HSE03+SOC run on Zr2MoAu(110) (P4/mmm), 7.2 Å slab (remark: doubtful: it includes the strain energy of another functional's geometry) finished: surface energy = 1.93 J/m2
rVV10 run on FeW3(110) (Fm-3m), 4.4 Å slab (remark: doubtful: it includes the strain energy of another functional's geometry) finished: surface energy = 3.01 J/m2
r²SCAN+rVV10 run on Ti4RhAg(110) (P4/mmm), 4.2 Å slab finished: surface energy = 2.26 J/m2
PBEsol run on Hf3PdNi2Al3(10-10) (P-62m), 12.0 Å slab finished: surface energy = 2.39 J/m2
PBEsol run on Cd2HgTe3 (Pmn21), (010) surface, 13.8 Å film finished: surface energy = 0.17 J/m2
PBEsol run on Fe3Co2Ni3(110) (P4mm), 8.6 Å slab finished: surface energy = 2.73 J/m2
PBEsol run on ordered Na0.5Li0.5NbSe2(10-10) (P-3m1), 9.1 Å slab finished: surface energy = 1.19 J/m2
HSE06 run on TaMn2Ge(110) (Fm-3m), 4.2 Å slab (remark: doubtful: it includes the strain energy of another functional's geometry) finished: surface energy = 1.58 J/m2